Relaxed structures from a DFT study of a Ge vacancy near the interface of pseudomorphic Si on Si0.75Ge0.25(001)

They can include metastable forms and reference structures, such as a clean host or a free molecule. Learned potentials proposed many of the starting structures, and made any amorphous part.

A periodic cell (Ge29Si210, charge -2), relaxed in HSE06:
239
Lattice="12.287 0 0 0 12.287 0 0 0 32.6992" pbc="T T T"
Si 8.037 0.61 0.736
Si 11.702 1.909 0.74
Si 3.088 3.078 0.731
Si 6.769 4.345 0.708
Si 1.873 6.765 0.737
Si 5.549 8.013 0.733
Ge 0.666 10.415 0.723
Si 4.342 11.681 0.744
Ge 10.476 5.55 0.756
Ge 9.248 9.23 0.758
Ge 0.038 0.045 2.106
Si 3.721 1.245 2.088
Ge 7.411 2.489 2.1
Si 2.456 4.913 2.081
Si 6.198 6.181 2.073
Si 1.284 8.574 2.144
Si 4.936 9.839 2.116
Si 8.619 11.088 2.145
Si 11.128 3.718 2.166
Si 9.902 7.399 2.175
Ge 4.315 5.565 3.442
Si 8.024 6.789 3.448
Si 1.906 0.638 3.461
Si 5.548 1.825 3.463
Si 9.284 3.085 3.49
Si 0.665 4.403 3.539
Si 11.755 7.994 3.545
Si 3.106 9.239 3.499
Si 6.779 10.456 3.476
Ge 10.489 11.656 3.576
Si 6.162 0.012 4.831
Si 7.427 8.608 4.801
Si 2.497 11.113 4.822
Si 9.83 1.271 4.889
Ge 1.242 2.477 4.859
Ge 4.941 3.672 4.871
Ge 8.671 4.956 4.871
Si 3.689 7.389 4.857
Si 0.151 6.252 4.998
Si 11.239 9.804 4.959
Si 7.971 0.65 6.197
Si 11.646 1.871 6.247
Si 6.801 4.313 6.247
Ge 5.572 7.995 6.187
Ge 9.294 9.171 6.204
Si 4.32 11.706 6.169
Si 3.075 3.083 6.266
Si 10.55 5.574 6.263
Si 1.994 6.963 6.447
Ge 0.843 10.386 6.43
Si 12.254 0.037 7.58
Si 3.662 1.214 7.568
Si 7.365 2.462 7.58
Si 11.078 3.708 7.61
Si 2.496 4.942 7.58
Si 6.174 6.131 7.593
Si 9.978 7.38 7.649
Ge 4.576 9.764 7.579
Ge 8.53 11.046 7.581
Si 2.109 8.939 8.233
Si 1.803 0.615 8.933
Si 5.5 1.856 8.913
Si 9.208 3.061 8.938
Si 8.047 6.737 8.911
Si 6.582 10.38 8.873
Si 0.643 4.329 8.952
Si 4.319 5.505 8.959
Ge 11.96 8.101 8.952
Si 10.425 11.657 8.96
Si 2.236 10.847 10.021
Ge 3.465 7.464 10.081
Si 9.783 1.203 10.285
Si 1.245 2.47 10.279
Si 4.894 3.663 10.305
Si 8.543 4.887 10.28
Si 0.007 6.148 10.324
Ge 7.298 8.572 10.278
Si 11 9.824 10.348
Ge 6.102 12.259 10.268
Ge 4.106 11.554 11.505
Ge 11.668 1.797 11.649
Ge 10.392 5.55 11.641
Si 5.379 7.924 11.57
Si 0.57 10.43 11.648
Si 7.965 0.603 11.674
Si 3.047 3.061 11.668
Si 6.72 4.281 11.66
Si 1.827 6.704 11.686
Si 9.144 9.236 11.672
Si 3.579 1.157 12.957
Si 7.351 2.449 13.011
Si 2.445 4.889 13.049
Si 6.062 6.131 12.988
Si 9.732 7.399 13.024
Si 1.214 8.582 12.988
Ge 4.859 9.768 13.014
Si 8.56 11.058 13.046
Ge 11.022 3.677 13.072
Si 12.271 12.224 13.052
Si 1.812 0.555 14.394
Ge 5.463 1.79 14.358
Si 9.137 3.078 14.419
Si 0.624 4.279 14.406
Si 4.27 5.508 14.408
Si 7.904 6.758 14.372
Ge 11.624 8.011 14.376
Si 3.004 9.169 14.417
Si 6.727 10.431 14.403
Si 10.413 11.645 14.392
Ge 9.777 1.212 15.784
Ge 1.217 2.421 15.791
Si 4.881 3.675 15.768
Si 8.538 4.926 15.757
Ge 12.269 6.119 15.794
Si 3.657 7.348 15.773
Si 7.334 8.59 15.759
Si 11.013 9.848 15.794
Si 2.423 11.021 15.77
Si 6.098 12.239 15.783
Si 6.721 4.285 17.128
Si 10.377 5.505 17.144
Si 5.499 7.977 17.127
Si 9.174 9.201 17.131
Si 0.581 10.44 17.141
Si 4.258 11.645 17.137
Si 7.914 0.579 17.161
Si 11.637 1.828 17.181
Si 3.079 3.066 17.165
Si 1.848 6.751 17.17
Si 3.673 1.211 18.503
Si 7.34 2.447 18.497
Si 11.02 3.679 18.511
Si 2.445 4.904 18.517
Si 6.115 6.133 18.488
Si 9.799 7.362 18.494
Si 1.209 8.599 18.502
Si 4.888 9.813 18.498
Si 8.565 11.034 18.507
Si 12.263 12.272 18.516
Si 11.65 7.976 19.85
Si 1.826 0.608 19.861
Si 5.51 1.832 19.864
Si 9.184 3.055 19.862
Si 0.589 4.295 19.858
Si 4.287 5.524 19.866
Si 7.959 6.747 19.852
Si 3.05 9.211 19.862
Si 6.728 10.427 19.863
Si 10.415 11.655 19.859
Si 9.812 1.216 21.216
Si 1.213 2.454 21.214
Si 4.902 3.68 21.219
Si 8.582 4.907 21.212
Si 12.272 6.14 21.214
Si 3.672 7.369 21.218
Si 7.353 8.588 21.217
Si 11.041 9.818 21.214
Si 2.447 11.056 21.219
Si 6.132 12.278 21.218
Si 7.975 0.605 22.575
Si 11.659 1.837 22.569
Si 3.058 3.071 22.571
Si 6.747 4.295 22.575
Si 10.431 5.523 22.567
Si 1.83 6.756 22.572
Si 5.516 7.981 22.577
Si 9.201 9.206 22.572
Si 0.601 10.44 22.569
Si 4.29 11.671 22.575
Si 3.681 1.231 23.928
Si 7.37 2.453 23.929
Si 11.054 3.684 23.926
Si 2.452 4.915 23.928
Si 6.139 6.141 23.931
Si 9.825 7.367 23.927
Si 1.224 8.601 23.928
Si 4.912 9.83 23.93
Si 8.598 11.053 23.931
Si 12.282 12.285 23.927
Si 1.841 0.617 25.284
Si 5.528 1.843 25.284
Si 9.214 3.07 25.284
Si 0.612 4.301 25.284
Si 4.298 5.529 25.285
Si 7.986 6.757 25.286
Si 11.67 7.987 25.283
Si 3.07 9.218 25.283
Si 6.757 10.444 25.287
Si 10.443 11.673 25.286
Si 6.149 0.004 26.643
Si 9.837 1.232 26.645
Si 1.236 2.462 26.642
Si 4.921 3.689 26.64
Si 8.605 4.914 26.641
Si 0.004 6.147 26.64
Si 3.693 7.377 26.637
Si 7.383 8.605 26.641
Si 11.066 9.833 26.641
Si 2.466 11.065 26.64
Si 7.993 0.621 28
Si 11.684 1.851 28
Si 3.085 3.076 27.998
Si 6.763 4.303 27.999
Si 10.449 5.531 27.995
Si 1.853 6.765 27.992
Si 5.54 7.99 27.991
Si 9.226 9.226 28
Si 0.626 10.45 27.994
Si 4.309 11.679 28.001
Si 2.475 4.926 29.348
Si 9.842 7.378 29.346
Si 1.251 8.611 29.349
Si 4.939 9.834 29.349
Si 0.023 0.009 29.352
Si 3.706 1.239 29.362
Si 7.384 2.464 29.359
Si 11.074 3.696 29.359
Si 6.154 6.151 29.351
Si 8.621 11.074 29.36
Si 1.864 0.623 30.714
Si 5.55 1.85 30.728
Si 9.229 3.082 30.713
Si 0.64 4.316 30.707
Si 4.314 5.543 30.711
Si 7.998 6.771 30.703
Si 11.691 7.992 30.692
Si 3.103 9.219 30.705
Si 6.779 10.455 30.712
Si 10.472 11.697 30.713
Si 11.086 9.837 32.034
Si 6.183 0.005 32.085
Si 9.866 1.256 32.084
Si 1.253 2.473 32.066
Si 4.925 3.704 32.072
Si 8.606 4.93 32.055
Si 0.048 6.169 32.057
Si 3.71 7.384 32.079
Si 7.377 8.607 32.064
Si 2.525 11.072 32.053

A periodic cell (Ge29Si210, charge -2), relaxed in HSE06:
239
Lattice="12.287 0 0 0 12.287 0 0 0 32.6992" pbc="T T T"
Si 7.972 0.636 0.715
Si 11.663 1.921 0.739
Si 6.721 4.372 0.725
Si 1.834 6.784 0.742
Si 5.506 8.036 0.739
Ge 9.194 9.249 0.749
Ge 0.626 10.439 0.725
Si 4.299 11.704 0.748
Si 3.053 3.106 0.752
Ge 10.412 5.569 0.764
Ge 0.004 0.067 2.117
Si 3.682 1.266 2.102
Ge 7.364 2.506 2.099
Si 2.42 4.948 2.104
Si 6.139 6.213 2.096
Si 1.232 8.593 2.141
Si 4.884 9.86 2.121
Si 8.527 11.111 2.109
Si 11.07 3.727 2.157
Si 9.806 7.418 2.18
Si 1.876 0.658 3.489
Si 5.508 1.853 3.476
Si 9.229 3.108 3.492
Si 0.609 4.4 3.52
Ge 4.267 5.621 3.494
Si 7.93 6.839 3.503
Si 11.677 8.001 3.503
Si 3.05 9.266 3.503
Si 6.716 10.479 3.489
Ge 10.38 11.711 3.504
Si 6.127 0.038 4.84
Si 11.054 9.833 4.823
Si 2.476 11.126 4.848
Si 9.79 1.297 4.887
Ge 1.217 2.51 4.879
Ge 4.905 3.706 4.883
Ge 8.595 4.971 4.874
Si 0.036 6.234 4.947
Si 3.617 7.463 4.919
Si 7.276 8.652 4.888
Si 7.946 0.679 6.209
Si 11.619 1.889 6.248
Ge 9.21 9.186 6.201
Ge 0.592 10.496 6.21
Si 4.305 11.756 6.209
Si 3.049 3.154 6.289
Si 6.744 4.352 6.277
Si 10.476 5.559 6.256
Si 1.849 6.911 6.378
Ge 5.405 8.108 6.375
Si 12.274 0.07 7.579
Si 3.675 1.286 7.564
Si 7.352 2.495 7.596
Si 11.055 3.713 7.613
Si 2.462 4.994 7.635
Si 6.081 6.162 7.643
Si 9.816 7.34 7.624
Ge 8.606 11.099 7.588
Ge 1.319 8.844 7.893
Ge 4.641 10.035 7.881
Si 1.908 0.454 8.89
Si 5.513 1.885 8.94
Si 7.962 6.724 8.942
Si 6.748 10.471 8.943
Si 9.21 3.055 8.953
Si 0.64 4.264 8.96
Si 4.261 5.604 9.04
Si 11.638 7.963 8.975
Si 10.49 11.655 8.968
Si 2.583 10.497 9.701
Si 1.308 2.355 10.246
Ge 3.588 7.638 10.234
Ge 6.183 0.031 10.328
Si 9.834 1.197 10.296
Si 4.897 3.707 10.315
Si 8.558 4.885 10.296
Si 0.043 6.125 10.316
Ge 7.344 8.588 10.331
Si 11.05 9.785 10.342
Si 0.779 10.295 11.462
Ge 4.175 11.486 11.459
Ge 11.736 1.753 11.641
Ge 10.432 5.532 11.649
Si 8.043 0.616 11.714
Si 3.079 3.012 11.66
Si 6.748 4.269 11.681
Si 1.895 6.689 11.676
Si 5.494 7.873 11.692
Si 9.211 9.22 11.7
Si 3.637 1.099 12.927
Si 0.106 12.111 12.929
Si 7.402 2.448 13.033
Si 2.47 4.852 13.029
Si 9.789 7.376 13.048
Si 1.268 8.542 12.982
Ge 4.94 9.761 13.045
Ge 11.077 3.644 13.064
Si 6.16 6.092 13.064
Si 8.62 11.044 13.062
Si 10.521 11.6 14.339
Si 1.861 0.503 14.352
Ge 5.505 1.758 14.351
Si 9.195 3.065 14.428
Si 0.668 4.25 14.407
Si 4.303 5.477 14.402
Si 7.985 6.725 14.425
Ge 11.682 7.992 14.383
Si 3.059 9.147 14.411
Si 6.793 10.419 14.432
Ge 9.852 1.173 15.75
Ge 1.255 2.372 15.764
Si 4.913 3.646 15.762
Si 8.607 4.897 15.792
Ge 0.029 6.093 15.796
Si 3.696 7.322 15.769
Si 7.387 8.571 15.78
Si 11.063 9.826 15.794
Si 2.465 10.993 15.763
Si 6.149 12.225 15.794
Si 7.977 0.562 17.147
Si 6.757 4.263 17.125
Si 5.535 7.956 17.126
Si 9.223 9.189 17.142
Si 0.624 10.422 17.142
Si 4.296 11.626 17.133
Si 11.682 1.803 17.174
Si 3.109 3.034 17.152
Si 10.435 5.486 17.167
Si 1.89 6.731 17.172
Si 3.703 1.188 18.501
Si 7.382 2.426 18.49
Si 11.064 3.652 18.517
Si 2.475 4.875 18.51
Si 6.146 6.112 18.487
Si 9.838 7.348 18.503
Si 1.241 8.579 18.503
Si 4.916 9.793 18.497
Si 8.6 11.021 18.51
Si 0.008 12.252 18.517
Si 1.853 0.594 19.863
Si 5.542 1.815 19.856
Si 9.215 3.044 19.861
Si 0.623 4.278 19.863
Si 4.312 5.504 19.861
Si 7.986 6.736 19.851
Si 11.681 7.965 19.858
Si 3.077 9.197 19.863
Si 6.754 10.415 19.86
Si 10.444 11.645 19.864
Si 9.83 1.205 21.219
Si 1.235 2.438 21.219
Si 4.925 3.663 21.215
Si 8.603 4.896 21.211
Si 0.006 6.125 21.216
Si 3.69 7.352 21.215
Si 7.371 8.577 21.216
Si 11.06 9.807 21.219
Si 2.464 11.042 21.221
Si 6.149 12.264 21.217
Si 7.987 0.599 22.576
Si 11.673 1.832 22.572
Si 3.076 3.062 22.572
Si 6.762 4.288 22.573
Si 10.445 5.518 22.568
Si 1.845 6.748 22.573
Si 5.528 7.974 22.574
Si 9.213 9.2 22.573
Si 0.614 10.434 22.573
Si 4.303 11.664 22.576
Si 3.686 1.223 23.931
Si 7.373 2.447 23.93
Si 11.058 3.678 23.928
Si 2.458 4.907 23.928
Si 6.144 6.134 23.93
Si 9.829 7.361 23.929
Si 1.228 8.594 23.93
Si 4.915 9.822 23.93
Si 8.601 11.047 23.932
Si 12.286 12.28 23.931
Si 1.839 0.619 25.286
Si 5.526 1.844 25.286
Si 9.213 3.07 25.286
Si 0.611 4.303 25.284
Si 4.298 5.529 25.285
Si 7.985 6.756 25.286
Si 11.669 7.987 25.286
Si 3.069 9.219 25.285
Si 6.755 10.443 25.288
Si 10.441 11.674 25.289
Si 6.138 0.003 26.643
Si 9.826 1.233 26.648
Si 1.223 2.465 26.644
Si 4.909 3.689 26.642
Si 8.595 4.914 26.643
Si 12.282 6.147 26.643
Si 3.682 7.377 26.637
Si 7.372 8.603 26.642
Si 11.056 9.834 26.644
Si 2.454 11.066 26.642
Si 7.976 0.627 28.001
Si 11.667 1.86 28.005
Si 3.064 3.088 28
Si 6.748 4.309 28
Si 10.434 5.537 27.999
Si 1.837 6.773 27.995
Si 5.524 7.996 27.991
Si 9.21 9.231 28.001
Si 0.611 10.459 27.999
Si 4.292 11.688 28.001
Si 4.912 9.841 29.345
Si 0 0.018 29.357
Si 3.677 1.25 29.359
Si 7.358 2.47 29.361
Si 11.048 3.704 29.367
Si 2.447 4.936 29.355
Si 6.128 6.155 29.35
Si 9.818 7.384 29.35
Si 1.226 8.619 29.353
Si 8.596 11.079 29.36
Si 1.836 0.643 30.72
Si 5.512 1.871 30.724
Si 9.196 3.092 30.718
Si 0.607 4.333 30.718
Si 4.284 5.557 30.716
Si 7.965 6.782 30.701
Si 11.662 8.005 30.698
Si 3.074 9.234 30.707
Si 6.745 10.468 30.708
Si 10.441 11.707 30.712
Si 11.047 9.85 32.038
Si 6.13 0.023 32.071
Si 9.827 1.262 32.084
Si 1.222 2.495 32.078
Si 4.888 3.721 32.082
Si 8.557 4.941 32.057
Si 0.001 6.186 32.072
Si 3.673 7.399 32.081
Si 7.332 8.618 32.058
Si 2.49 11.088 32.056

A periodic cell (Ge29Si210, charge -1, net moment 1 μB), relaxed in HSE06:
239
Lattice="12.287 0 0 0 12.287 0 0 0 32.6992" pbc="T T T"
Si 8.006 0.622 0.721
Si 11.692 1.918 0.741
Si 3.073 3.088 0.742
Si 6.74 4.353 0.719
Ge 10.454 5.553 0.747
Si 1.859 6.772 0.734
Si 5.529 8.021 0.732
Ge 9.224 9.238 0.748
Ge 0.651 10.427 0.719
Si 4.322 11.691 0.741
Ge 0.03 0.054 2.108
Si 3.704 1.249 2.095
Ge 7.383 2.488 2.1
Si 2.442 4.93 2.088
Si 6.165 6.194 2.084
Si 1.265 8.583 2.135
Si 4.912 9.849 2.11
Si 8.573 11.098 2.121
Si 11.108 3.727 2.162
Si 9.868 7.401 2.159
Si 7.997 6.798 3.449
Si 1.895 0.649 3.48
Si 5.525 1.824 3.478
Si 9.259 3.092 3.476
Si 0.647 4.412 3.535
Ge 4.287 5.587 3.473
Si 11.724 7.996 3.513
Si 3.083 9.25 3.495
Si 6.745 10.465 3.476
Ge 10.434 11.691 3.527
Si 7.381 8.617 4.799
Si 2.495 11.112 4.836
Si 6.133 0.002 4.854
Si 9.801 1.285 4.877
Ge 1.232 2.5 4.869
Ge 4.927 3.682 4.877
Ge 8.643 4.955 4.856
Si 3.661 7.434 4.891
Si 11.128 9.817 4.865
Si 0.102 6.263 4.984
Si 7.957 0.656 6.201
Si 11.62 1.901 6.231
Si 6.793 4.309 6.248
Si 10.517 5.564 6.248
Ge 5.554 7.986 6.228
Ge 9.248 9.18 6.186
Si 4.295 11.7 6.228
Si 3.063 3.125 6.278
Ge 0.673 10.494 6.283
Si 1.937 6.973 6.444
Si 12.238 0.092 7.576
Si 3.667 1.25 7.579
Si 7.366 2.466 7.587
Si 11.066 3.72 7.612
Si 2.496 4.981 7.627
Si 6.159 6.109 7.608
Si 9.875 7.356 7.604
Ge 8.593 11.075 7.575
Ge 4.777 9.803 7.685
Si 1.485 8.948 7.983
Si 1.815 0.601 8.908
Si 5.516 1.858 8.926
Si 9.21 3.062 8.945
Si 8.017 6.722 8.93
Si 6.732 10.409 8.932
Si 0.641 4.313 8.952
Si 4.332 5.528 9.003
Ge 11.742 8.041 8.992
Si 10.453 11.679 8.971
Si 2.23 10.769 9.907
Ge 3.634 7.569 10.089
Si 9.793 1.211 10.298
Si 1.257 2.449 10.281
Si 4.916 3.663 10.316
Si 8.567 4.885 10.293
Si 0.054 6.138 10.337
Ge 7.347 8.56 10.325
Ge 6.132 12.268 10.286
Si 10.989 9.844 10.376
Ge 4.121 11.486 11.453
Si 1.915 6.743 11.635
Si 5.466 7.874 11.643
Si 0.61 10.389 11.616
Si 7.987 0.603 11.697
Ge 11.684 1.793 11.655
Si 3.068 3.044 11.663
Si 6.749 4.27 11.675
Ge 10.425 5.551 11.652
Si 9.171 9.225 11.717
Si 3.593 1.117 12.925
Si 7.377 2.444 13.027
Si 2.475 4.9 13.018
Si 6.131 6.099 13.04
Si 1.251 8.564 12.985
Ge 4.892 9.746 13.019
Si 0.019 12.204 13.023
Ge 11.05 3.675 13.081
Si 9.773 7.387 13.052
Si 8.579 11.055 13.066
Ge 5.476 1.765 14.345
Si 1.837 0.535 14.381
Si 9.165 3.074 14.43
Si 0.661 4.283 14.395
Si 4.294 5.495 14.406
Si 7.956 6.739 14.411
Ge 11.666 7.999 14.386
Si 3.033 9.161 14.419
Si 6.747 10.427 14.415
Si 10.451 11.629 14.386
Ge 9.811 1.2 15.78
Ge 1.244 2.412 15.773
Si 4.894 3.656 15.76
Si 8.576 4.91 15.784
Ge 0.014 6.107 15.802
Si 3.679 7.336 15.773
Si 7.358 8.582 15.768
Si 11.042 9.838 15.797
Si 2.444 11.01 15.77
Si 6.117 12.232 15.789
Si 6.737 4.271 17.125
Si 5.518 7.968 17.129
Si 9.198 9.196 17.134
Si 0.605 10.434 17.145
Si 4.276 11.637 17.14
Si 7.941 0.573 17.157
Si 11.666 1.823 17.175
Si 3.097 3.053 17.162
Si 10.412 5.495 17.159
Si 1.875 6.743 17.176
Si 3.688 1.201 18.505
Si 7.359 2.437 18.497
Si 11.047 3.667 18.517
Si 2.463 4.891 18.518
Si 6.13 6.12 18.487
Si 9.819 7.356 18.497
Si 1.227 8.591 18.506
Si 4.903 9.804 18.5
Si 8.584 11.029 18.507
Si 12.284 12.267 18.516
Si 7.974 6.74 19.849
Si 1.841 0.603 19.864
Si 5.526 1.824 19.863
Si 9.202 3.05 19.861
Si 0.61 4.288 19.863
Si 4.302 5.515 19.867
Si 11.666 7.972 19.853
Si 3.066 9.205 19.865
Si 6.744 10.421 19.862
Si 10.432 11.653 19.859
Si 9.823 1.212 21.217
Si 1.226 2.447 21.219
Si 4.916 3.672 21.22
Si 8.595 4.902 21.211
Si 12.284 6.135 21.215
Si 3.683 7.361 21.219
Si 7.364 8.582 21.215
Si 11.053 9.815 21.215
Si 2.458 11.05 21.221
Si 6.143 12.271 21.218
Si 7.984 0.602 22.575
Si 11.668 1.834 22.571
Si 3.069 3.067 22.573
Si 6.758 4.292 22.575
Si 10.44 5.521 22.567
Si 1.839 6.753 22.573
Si 5.525 7.978 22.576
Si 9.209 9.203 22.57
Si 0.609 10.437 22.571
Si 4.299 11.668 22.576
Si 3.687 1.227 23.93
Si 7.374 2.45 23.929
Si 11.058 3.681 23.926
Si 2.457 4.912 23.929
Si 6.145 6.138 23.93
Si 9.829 7.365 23.927
Si 1.228 8.598 23.929
Si 4.916 9.826 23.93
Si 8.602 11.05 23.93
Si 12.286 12.283 23.929
Si 1.842 0.617 25.284
Si 5.53 1.843 25.284
Si 9.216 3.069 25.285
Si 0.614 4.302 25.283
Si 4.301 5.529 25.284
Si 7.989 6.756 25.286
Si 11.671 7.987 25.284
Si 3.072 9.218 25.283
Si 6.759 10.443 25.287
Si 10.444 11.672 25.287
Si 6.147 0.003 26.642
Si 9.834 1.232 26.645
Si 1.232 2.463 26.642
Si 4.919 3.688 26.639
Si 8.603 4.913 26.641
Si 0.001 6.147 26.64
Si 3.69 7.377 26.636
Si 7.38 8.604 26.641
Si 11.063 9.833 26.642
Si 2.462 11.065 26.639
Si 7.987 0.623 27.999
Si 11.677 1.855 28.001
Si 3.078 3.08 27.995
Si 6.759 4.304 27.998
Si 10.445 5.533 27.996
Si 1.848 6.768 27.991
Si 5.535 7.991 27.99
Si 9.221 9.227 28.001
Si 0.621 10.454 27.994
Si 4.304 11.682 27.998
Si 2.466 4.929 29.346
Si 6.144 6.151 29.349
Si 9.832 7.379 29.348
Si 1.241 8.615 29.348
Si 4.929 9.836 29.344
Si 0.014 0.014 29.352
Si 3.695 1.243 29.357
Si 7.374 2.465 29.359
Si 11.063 3.699 29.362
Si 8.612 11.076 29.36
Si 1.854 0.632 30.713
Si 5.533 1.858 30.723
Si 9.215 3.086 30.716
Si 0.629 4.322 30.707
Si 4.301 5.546 30.711
Si 7.984 6.773 30.702
Si 11.68 7.998 30.692
Si 3.091 9.225 30.701
Si 6.764 10.459 30.707
Si 10.46 11.704 30.712
Si 11.07 9.844 32.033
Si 2.511 11.079 32.048
Si 6.159 0.012 32.074
Si 9.852 1.26 32.086
Si 1.243 2.482 32.069
Si 4.907 3.708 32.075
Si 8.581 4.931 32.058
Si 0.032 6.175 32.056
Si 3.695 7.39 32.074
Si 7.356 8.61 32.058

A periodic cell (Ge29Si210, charge -3, net moment 1 μB), relaxed in HSE06:
239
Lattice="12.287 0 0 0 12.287 0 0 0 32.6992" pbc="T T T"
Si 8.037 0.61 0.736
Si 11.702 1.909 0.74
Si 3.088 3.078 0.731
Si 6.769 4.345 0.708
Si 1.873 6.765 0.737
Si 5.549 8.013 0.733
Ge 0.666 10.415 0.723
Si 4.342 11.681 0.744
Ge 10.476 5.55 0.756
Ge 9.248 9.23 0.758
Ge 0.038 0.045 2.106
Si 3.721 1.245 2.088
Ge 7.411 2.489 2.1
Si 2.456 4.913 2.081
Si 6.198 6.181 2.073
Si 1.284 8.574 2.144
Si 4.936 9.839 2.116
Si 8.619 11.088 2.145
Si 11.128 3.718 2.166
Si 9.902 7.399 2.175
Ge 4.315 5.565 3.442
Si 8.024 6.789 3.448
Si 1.906 0.638 3.461
Si 5.548 1.825 3.463
Si 9.284 3.085 3.49
Si 0.665 4.403 3.539
Si 11.755 7.994 3.545
Si 3.106 9.239 3.499
Si 6.779 10.456 3.476
Ge 10.489 11.656 3.576
Si 6.162 0.012 4.831
Si 7.427 8.608 4.801
Si 2.497 11.113 4.822
Si 9.83 1.271 4.889
Ge 1.242 2.477 4.859
Ge 4.941 3.672 4.871
Ge 8.671 4.956 4.871
Si 3.689 7.389 4.857
Si 0.151 6.252 4.998
Si 11.239 9.804 4.959
Si 7.971 0.65 6.197
Si 11.646 1.871 6.247
Si 6.801 4.313 6.247
Ge 5.572 7.995 6.187
Ge 9.294 9.171 6.204
Si 4.32 11.706 6.169
Si 3.075 3.083 6.266
Si 10.55 5.574 6.263
Si 1.994 6.963 6.447
Ge 0.843 10.386 6.43
Si 12.254 0.037 7.58
Si 3.662 1.214 7.568
Si 7.365 2.462 7.58
Si 11.078 3.708 7.61
Si 2.496 4.942 7.58
Si 6.174 6.131 7.593
Si 9.978 7.38 7.649
Ge 4.576 9.764 7.579
Ge 8.53 11.046 7.581
Si 2.109 8.939 8.233
Si 1.803 0.615 8.933
Si 5.5 1.856 8.913
Si 9.208 3.061 8.938
Si 8.047 6.737 8.911
Si 6.582 10.38 8.873
Si 0.643 4.329 8.952
Si 4.319 5.505 8.959
Ge 11.96 8.101 8.952
Si 10.425 11.657 8.96
Si 2.236 10.847 10.021
Ge 3.465 7.464 10.081
Si 9.783 1.203 10.285
Si 1.245 2.47 10.279
Si 4.894 3.663 10.305
Si 8.543 4.887 10.28
Si 0.007 6.148 10.324
Ge 7.298 8.572 10.278
Si 11 9.824 10.348
Ge 6.102 12.259 10.268
Ge 4.106 11.554 11.505
Ge 11.668 1.797 11.649
Ge 10.392 5.55 11.641
Si 5.379 7.924 11.57
Si 0.57 10.43 11.648
Si 7.965 0.603 11.674
Si 3.047 3.061 11.668
Si 6.72 4.281 11.66
Si 1.827 6.704 11.686
Si 9.144 9.236 11.672
Si 3.579 1.157 12.957
Si 7.351 2.449 13.011
Si 2.445 4.889 13.049
Si 6.062 6.131 12.988
Si 9.732 7.399 13.024
Si 1.214 8.582 12.988
Ge 4.859 9.768 13.014
Si 8.56 11.058 13.046
Ge 11.022 3.677 13.072
Si 12.271 12.224 13.052
Si 1.812 0.555 14.394
Ge 5.463 1.79 14.358
Si 9.137 3.078 14.419
Si 0.624 4.279 14.406
Si 4.27 5.508 14.408
Si 7.904 6.758 14.372
Ge 11.624 8.011 14.376
Si 3.004 9.169 14.417
Si 6.727 10.431 14.403
Si 10.413 11.645 14.392
Ge 9.777 1.212 15.784
Ge 1.217 2.421 15.791
Si 4.881 3.675 15.768
Si 8.538 4.926 15.757
Ge 12.269 6.119 15.794
Si 3.657 7.348 15.773
Si 7.334 8.59 15.759
Si 11.013 9.848 15.794
Si 2.423 11.021 15.77
Si 6.098 12.239 15.783
Si 6.721 4.285 17.128
Si 10.377 5.505 17.144
Si 5.499 7.977 17.127
Si 9.174 9.201 17.131
Si 0.581 10.44 17.141
Si 4.258 11.645 17.137
Si 7.914 0.579 17.161
Si 11.637 1.828 17.181
Si 3.079 3.066 17.165
Si 1.848 6.751 17.17
Si 3.673 1.211 18.503
Si 7.34 2.447 18.497
Si 11.02 3.679 18.511
Si 2.445 4.904 18.517
Si 6.115 6.133 18.488
Si 9.799 7.362 18.494
Si 1.209 8.599 18.502
Si 4.888 9.813 18.498
Si 8.565 11.034 18.507
Si 12.263 12.272 18.516
Si 11.65 7.976 19.85
Si 1.826 0.608 19.861
Si 5.51 1.832 19.864
Si 9.184 3.055 19.862
Si 0.589 4.295 19.858
Si 4.287 5.524 19.866
Si 7.959 6.747 19.852
Si 3.05 9.211 19.862
Si 6.728 10.427 19.863
Si 10.415 11.655 19.859
Si 9.812 1.216 21.216
Si 1.213 2.454 21.214
Si 4.902 3.68 21.219
Si 8.582 4.907 21.212
Si 12.272 6.14 21.214
Si 3.672 7.369 21.218
Si 7.353 8.588 21.217
Si 11.041 9.818 21.214
Si 2.447 11.056 21.219
Si 6.132 12.278 21.218
Si 7.975 0.605 22.575
Si 11.659 1.837 22.569
Si 3.058 3.071 22.571
Si 6.747 4.295 22.575
Si 10.431 5.523 22.567
Si 1.83 6.756 22.572
Si 5.516 7.981 22.577
Si 9.201 9.206 22.572
Si 0.601 10.44 22.569
Si 4.29 11.671 22.575
Si 3.681 1.231 23.928
Si 7.37 2.453 23.929
Si 11.054 3.684 23.926
Si 2.452 4.915 23.928
Si 6.139 6.141 23.931
Si 9.825 7.367 23.927
Si 1.224 8.601 23.928
Si 4.912 9.83 23.93
Si 8.598 11.053 23.931
Si 12.282 12.285 23.927
Si 1.841 0.617 25.284
Si 5.528 1.843 25.284
Si 9.214 3.07 25.284
Si 0.612 4.301 25.284
Si 4.298 5.529 25.285
Si 7.986 6.757 25.286
Si 11.67 7.987 25.283
Si 3.07 9.218 25.283
Si 6.757 10.444 25.287
Si 10.443 11.673 25.286
Si 6.149 0.004 26.643
Si 9.837 1.232 26.645
Si 1.236 2.462 26.642
Si 4.921 3.689 26.64
Si 8.605 4.914 26.641
Si 0.004 6.147 26.64
Si 3.693 7.377 26.637
Si 7.383 8.605 26.641
Si 11.066 9.833 26.641
Si 2.466 11.065 26.64
Si 7.993 0.621 28
Si 11.684 1.851 28
Si 3.085 3.076 27.998
Si 6.763 4.303 27.999
Si 10.449 5.531 27.995
Si 1.853 6.765 27.992
Si 5.54 7.99 27.991
Si 9.226 9.226 28
Si 0.626 10.45 27.994
Si 4.309 11.679 28.001
Si 2.475 4.926 29.348
Si 9.842 7.378 29.346
Si 1.251 8.611 29.349
Si 4.939 9.834 29.349
Si 0.023 0.009 29.352
Si 3.706 1.239 29.362
Si 7.384 2.464 29.359
Si 11.074 3.696 29.359
Si 6.154 6.151 29.351
Si 8.621 11.074 29.36
Si 1.864 0.623 30.714
Si 5.55 1.85 30.728
Si 9.229 3.082 30.713
Si 0.64 4.316 30.707
Si 4.314 5.543 30.711
Si 7.998 6.771 30.703
Si 11.691 7.992 30.692
Si 3.103 9.219 30.705
Si 6.779 10.455 30.712
Si 10.472 11.697 30.713
Si 11.086 9.837 32.034
Si 6.183 0.005 32.085
Si 9.866 1.256 32.084
Si 1.253 2.473 32.066
Si 4.925 3.704 32.072
Si 8.606 4.93 32.055
Si 0.048 6.169 32.057
Si 3.71 7.384 32.079
Si 7.377 8.607 32.064
Si 2.525 11.072 32.053
